First-principles data

| Crystal | Symmetry | System | Functional | Remark | Result |
|---|---|---|---|---|---|
| gas-phase reaction GaBr → Ga + Br | - | - | r2SCAN-D4//PBE0-D3(BJ) | not checked against measurements | bond dissociation enthalpy at 298 K 408.5 kJ/mol |
| (101) surface of α-cristobalite SiO2 with an areal chlorine density of 4.9 nm⁻² | - | reaction SiMe3(NMe2) → SiMe3* + NMe2* (opening one of the surface's Si-O bonds; SiMe3(NMe2) = (dimethylamino)trimethylsilane), 1.63 nm² surface unit cell, gas-phase pressure of 10 Pa | transition-state theory on ωB97M-V//r2SCAN+rVV10 | r2SCAN+rVV10 missed its lab check on sticking probabilities; the product can fall back, so it assumes a further step that takes 1 s; with estimated vibrations | log10 of the net rate per site in s⁻¹, ignoring competing reactions (150 °C) -38.4; log10 of the net rate per site in s⁻¹, ignoring competing reactions (250 °C) -34.2; log10 of the net rate per site in s⁻¹, ignoring competing reactions (350 °C) -31.3; log10 of the net rate per site in s⁻¹, ignoring competing reactions (450 °C) -29.2 |
| *CCCHCHCHCHCHO → *CCCHCHCHCHCO + *H over Cu(111) | - | - | r2SCAN+rVV10//rev-vdW-DF2 | the same calculation in rev-vdW-DF2 missed its lab check | activation barrier from the adsorbed reactant 1.50 eV |
| Cl-doped SnO2 (P42/mnm, 3.12% of O sites substituted, 1.7×10²¹ cm⁻³) | - | periodic neutral dopants on C2v sites, pristine r2SCAN cell, no SOC | LAK on r2SCAN geometries | not checked against measurements; another form is close in energy, and other methods may prefer it | Fermi level above the conduction band edge (undoped host with as many electrons in rigid bands) 1.537 eV; density of states at the Fermi level (undoped host with as many electrons in rigid bands) 2.3e+21 per eV per cm³ |
| alpha-Al2O3 | R-3c | Ba(Al), q = -1, Ba relaxed off-site, no electron–phonon scattering, defect density 1e20 cm⁻³ | r2SCAN + T-matrix and Boltzmann transport | this method missed its lab check on dopants that give free carriers; the defect's scattering is probably a little low | mean phonon-defect scattering rate from the force-constant change alone (2 THz) 0.89 ns⁻¹; mean phonon-defect scattering rate from the force-constant change alone (3 THz) 4.3 ns⁻¹; mean phonon-defect scattering rate from the force-constant change alone (4 THz) 14 ns⁻¹; mean phonon-defect scattering rate from the force-constant change alone (6 THz) 120 ns⁻¹; mean phonon-defect scattering rate from the force-constant change alone (8 THz) 210 ns⁻¹; mean phonon-defect scattering rate from the force-constant change alone (12 THz) 260 ns⁻¹ |
| gas-phase reaction SiCl3(OAc) → SiCl3 + OAc | - | - | r2SCAN-D4//PBE0-D3(BJ) | not checked against measurements | bond dissociation enthalpy at 298 K 434.7 kJ/mol |
| gaseous SiH2(SiMe3) | - | name: dihydrido(trimethylsilyl)silicon | ωB97M-V//ωB97X-D3(BJ) | - | Si 3p share of the orbital emptied by vertical ionization 86 %; Si 3s share of the orbital emptied by vertical ionization 5 %; root-mean-square radius of the orbital emptied by vertical ionization 1.8 Å |
| InGaZnO4 (amorphous) | - | O atom (bonded to 1 In, 1 Ga and 1 Zn; to 1 In, 1 Ga and 2 Zn without the defect; 2.31 Å from the defect) at an O vacancy (charge +2; the missing O was bonded to 1 In and 3 Zn; nearest metals Zn at 2.2 Å, In at 2.2 Å, Zn at 2.4 Å, Zn at 2.5 Å and Zn at 3.3 Å) | HSE06 on r2SCAN geometries | such values missed their lab check; a learned potential made the glass | quadrupole coupling C_Q of ¹⁷O 5.00 MHz |